threefold-coordinated F in 4.6 nm HfO2 on 1.6 nm SiO2 with a −0.2 V dipole was studied in VASP (PBEsol, Makov-Payne), where its binding energy Eb equals 0.000 eV, its log10 of the threshold voltage shift in mV equals -0.0614, its log10 of the gate leakage J_leak in A cm⁻² equals -5.42 and its log10 RTS noise [µV] equals 2.57.
PH3 on Zn in MgO(001) at −3% strain was studied in CCSD(T) embedded in MP2 and periodic PBE-D3, where its binding energy Eb equals 0.183 eV.
Within PySCF (PBE0-D3 in an embedded cluster), N2 on NaF(001) at −1% strain is found to have a binding energy Eb of 0.0763 eV.
Within CCSD(T) embedded in MP2 and periodic PBE-D3, C2H4 on Ca in MgO(001) at −3% strain is found to have a binding energy Eb of 0.346 eV.